{"compound": "Zn7PdTa16O48", "space_group": "C2/m", "method": "r2SCANh", "formation energy [eV per atom]": -2.76}
{"compound": "Y2ZnSe4 spinel", "method": "r2SCAN+rVV10", "formation energy [eV per atom]": -1.75}
{"compound": "Sc2CuSi", "space_group": "Amm2", "method": "r2SCAN+rVV10", "formation energy [eV per atom]": -0.58}
{"compound": "RbSiF5", "space_group": "P21/c", "method": "r2SCAN+rVV10", "formation energy [eV per atom]": -3.45}